Calculated properties

compound; symmetry; case; method; remark; result
Br6K2V(111); Fm-3m; slab thickness = 11.7 Å; r2SCAN; doubtful: the run may have ended in a false, metastable or unconverged electronic or spin state; vacuum work function 6.00 eV
Rb2AgCl7; C2/m; -; r2SCAN; -; calculated band gap Eg 0.82 eV
Cl6GeRbV(11-20); P312; slab thickness = 9.8 Å; LDA; doubtful: it includes the strain energy of another functional's geometry; surface energy γ 0.30 J/m²
Cu2Mg3Rh(10-10); P-3m1; slab thickness = 15.2 Å; HSE06; doubtful: it includes the strain energy of another functional's geometry; surface energy γ 1.21 J/m²
HfZr2Cu; P4/mmm; (110) surface, 6.7 Å film; mBEEF; -; density of states N(E) averaged over approximately EF ± 0.2 eV 1.419 states/eV per atom
BaCaMgTe3; Cmcm; neutral Ca-on-Mg antisite, 36-atom cell, from the pure elements; HSE06; -; defect formation enthalpy ΔHf -0.56 eV
HgMg2Te4Zn; Pm; I_Te (next to 1 Hg, 1 Mg and 2 Zn), 1/16 substitution; r2SCAN; -; "a-axis length 7.847 Å; unit-cell parameter b 4.602 Å; lattice parameter c 7.878 Å; average distance from the dopant site to its 4 nearest neighbors 3.096 Å; relative change in mean atomic volume 2.124 %"
SeTe3TiZr; Pm; Al_Ti, 1/4 substitution; LDA; doubtful: it includes the strain energy of another functional's geometry; ΔE_sub 1.61 eV
HNaS(11-20); R3m; slab thickness = 19.9 Å; HSE06; -; "slab thickness between the outermost nuclei 19.07 Å; shortest interatomic contact 1.345 Å"
In5NiPd4(110); P4/mmm; slab thickness = 6.8 Å; LDA; -; density of states N(E) averaged over approximately EF ± 0.2 eV 0.539 states/eV per atom
LaCu2GaGe; I4mm; -; r2SCAN+SOC; -; density of states N(E) averaged over approximately EF ± 0.4 eV 0.368 states/eV per atom
Au3Cu; Pm-3m; Be substituting for Au, 1 in 24; HISS; -; density of states N(E) averaged over approximately EF ± 0.4 eV 0.240 states/eV per atom
Sc6MgZnO2; Fm-3m; -; r2SCAN; -; bulk modulus 99 GPa
HgPoSe2; C2/m; free-standing 2D crystal, 1-layer slab; rVV10; -; heat of formation 0.13 eV/atom
Mg3N8Ta3Ti; R-3m; Vac_Ta^0, 30 atoms/cell; OFR2; -; density of states N(E) averaged over approximately EF ± 0.4 eV 0.221 states/eV per atom
La2Mg5Y; C2/m; Zr_Y, 1/4 substitution; PBEsol; -; ΔE_sub 0.69 eV
AlGaLa; P63/mmc; Ge_Al, 1/8 substitution; PBEsol; -; ΔE_sub -0.76 eV
FeNi2Pt; I-4m2; -; EAM (force field); -; bulk modulus 190 GPa
LaPtSi2; Cmcm; -; r2SCAN+SOC; -; density of states N(E) averaged over approximately EF ± 0.4 eV 0.340 states/eV per atom
O2Zn; Pa-3; Pb_Zn, 1/16 substitution; PET-OMat-S (machine-learned potential); -; ΔE_sub 1.66 eV
Bi2Sb2Te3; R-3m; As_Bi, 1/8 substitution; SCAN; -; calculated E_gap (HOMO-LUMO) 0.000 eV
Al3As3InP(11-20); R3m; slab thickness = 8.1 Å; HISS; doubtful: it includes the strain energy of another functional's geometry; surface energy γ 0.84 J/m²
SnTe2; C2/m; Sb substituting for Te, 1 in 16; rVV10; -; "a-axis length 7.742 Å; unit-cell parameter b 4.491 Å; lattice parameter c 5.687 Å; average distance from the dopant site to its 6 nearest neighbors 3.192 Å; relative change in mean atomic volume 0.401 %"
Cd2Sr; Imma; -; WC; -; heat of formation -0.39 eV/atom